bare Rh(111) surface, surface Rh atom (bonded to 9 Rh, and to Cl of the adsorbate; 0.1 Å above the adsorbate-free surface's top heavy atom; one of 3 alike) beside intact adsorbed BCl3, adsorbed at an areal density of 1.01/nm² by RPBE ΔSCF on r2SCAN+rVV10 geometries (remark: its lab check passed, but had no case like this; at best metastable, as a reacted form is lower) → core-level Rh 3d5/2 binding energy (from the Fermi level, calibrated to one measured line) 306.85 eV, core-level Rh 3d5/2 binding-energy shift (relative to the substrate's own line) -0.37 eV